DFT results

At the r²SCAN level, a H interstitial defect next to an O interstitial defect in silicon (charge -1) (remark: such values missed their lab check; one k-point can split like atoms by about 0.3 eV; the frozen core may make Si's shifts 10 to 20% too large) shows an initial-state shift in Si 2p core-electron binding energy (ΔCEBE) from its perfect-crystal value, for a single atom 0.0 Å from the defect center of -0.53 eV, an initial-state chemical shift of the Si 2p binding energy with respect to the defect-free host, averaged over 2 atoms located 2.3 Å from the center of the defect of -0.78 eV, an initial-state shift in Si 2p core-electron binding energy (ΔCEBE) from its perfect-crystal value, for a single atom 2.4 Å from the defect center of -0.76 eV, an initial-state shift in Si 2p core-electron binding energy (ΔCEBE) from its perfect-crystal value, for a single atom 3.3 Å from the defect center of -0.10 eV, an initial-state chemical shift of the Si 2p binding energy with respect to the defect-free host, averaged over 2 atoms located 3.4 Å from the center of the defect of -0.44 eV and an initial-state shift in Si 2p core-electron binding energy (ΔCEBE) from its perfect-crystal value, for a single atom 3.5 Å from the defect center of -0.43 eV.

According to r²SCAN, Sb on Si's site in alpha-quartz SiO2 [P3221] (charge +1) (remark: such values missed their lab check; the frozen core may make Si's shifts 10 to 20% too large) has an initial-state chemical shift of the Si 2p binding energy with respect to the defect-free host, averaged over 4 atoms located 3.2 Å from the center of the defect of 1.08 eV.

According to r²SCAN, a Si vacancy in 4H-silicon carbide [P6_3mc, hexagonal] (4H polytype, charge -4, on the Si site with 4 C at 1.88 to 1.89 Å) (remark: such values missed their lab check; the frozen core may make Si's shifts 10 to 20% too large) has an initial-state Si 2p BE shift vs. pristine bulk (5-atom average, 3.0 Å from defect center, 3rd highest value of 3 site types there) of -1.91 eV, an initial-state Si 2p BE shift vs. pristine bulk (4-atom average, 3.0 Å from defect center, 2nd highest value of 3 site types there) of -1.87 eV and a Si 2p EB(defective) − EB(pristine), initial state only, 3-atom average for the highest-valued of 3 kinds of site at 3.0 Å from the defect centre of -1.80 eV.